Calculated properties

monoclinic Au6AgIn3 (space group P21/m) was studied in PBEsol, where its cell volume per atom equals 19.5 Å³/atom.
Within PBEsol, Te at the Cl position (Te(Cl)) in a sheet of HfS2Cl2 (1 in 12) is found to have a substitution energy E_sub of 2.92 eV.
Within r2SCAN+SOC, a neutral O interstitial in La4GeP2Se (space group P2/m) (32-atom cell) is found to have an electronic DOS in a window of about ±0.4 eV centered on the Fermi energy of 0.261 states/eV per atom.
F substituting for B in Mg2Ir5B2As (space group P4/mbm) (1 in 12) was studied in MS-B86bl, where its electronic DOS in a window of about ±0.4 eV centered on the Fermi energy equals 0.293 states/eV per atom.